Task: estimate the HSE06 result for Cs2 H5 Hg1 Rb1 (I4/mcm, no. 140).
Answer: calculated minimum direct energy gap 3.58 eV, calculated E_g^SOC 3.58 eV and calculated smallest direct gap including spin–orbit coupling (SOC) 3.58 eV

Q: What does r2SCAN give for RhIr2Pd (R-3m)?
A: The E_f is 0.05 eV atom⁻¹.

Task: estimate the r2SCAN+rVV10 result for Bi2 La1 Sn2 (Cmcm, no. 63).
Answer: hyperbolic bandwidth 0.00 eV and absorptive part ε_2 of the interband dielectric function averaged from 800 to 2500 nm 62

Q: What does r2SCAN give for Ir1 Rh4 Ta5 (P4/mmm, no. 123)?
A: The elastic stiffness constant C11 is 417 GPa, the elastic stiffness constant C12 is 165 GPa, the elastic stiffness constant C13 is 195 GPa, the elastic stiffness constant C33 is 436 GPa, the elastic stiffness constant C44 is 119 GPa and the elastic stiffness constant C66 is 38.4 GPa.

Task: estimate the r2SCAN result for Ge1 Mg1 Mn1 (Pnma, no. 62).
Answer: calculated energy band gap 0.00 eV

Task: estimate the HSE06 result for La6 Ni1 Te5 (C2/m, no. 12).
Answer: calculated energy band gap 0.00 eV

Task: estimate the r2SCAN+U result for K3CeNb2O8 (P-3m1).
Answer: E_f -2.89 eV atom⁻¹

Q: What does r2SCAN give for Bi1 P3 S2 Y6 (C2/m, no. 12)?
A: The shear modulus is 55.5 GPa, the elastic modulus is 136 GPa, the Poisson ratio is 0.23, the volumetric mass density is 5.24 g/cc, the bulk modulus B is 83.5 GPa and the universal anisotropy index A^U is 0.56.